Calculated properties

Q: What does GGA-PBEsol give for the (110) surface plane of Y₄Au₃Zn [P4/mmm, No. 123] (t_film = 5.0 Å)?
A: The E_vac − EF is 3.40 eV.

Q: What does r²SCAN give for the (11-20) surface of SrCuGe [P-6m2] (8.3 Å film)?
A: The E_vac − EF is 3.37 eV.

Task: estimate the HSE result for the (001) surface of TaSi [P213] (5.0 Å film).
Answer: E_vac − EF 3.94 eV

Task: estimate the r²SCAN result for the (010) surface plane of Ba₂ZnSn [P2₁/m, No. 11] (t_film = 7.2 Å).
Answer: E_vac − EF 2.73 eV